Simulation summary

| formula | system | theory | remark | Hf 4f7/2 core-level binding energy (CLBE, from the surface's pre-adsorption vacuum level, aligned to one measured peak) [eV] |
|---|---|---|---|---|
| HfO2(001) (monoclinic, clean surface) | surface Hf atom (bonded to 5 O, and to N of the adsorbate; 0.8 Å below the adsorbate-free surface's top heavy atom) beside intact adsorbed NH3, at a coverage of 0.95/nm² | PBEsol ΔSCF on r²SCAN+rVV10 geometries | its lab check passed, but had no case like this; the surface is metastable, as it has a lower form; its calibration, in a metal, may not carry over; less sure for a transition metal in a compound | 21.78 |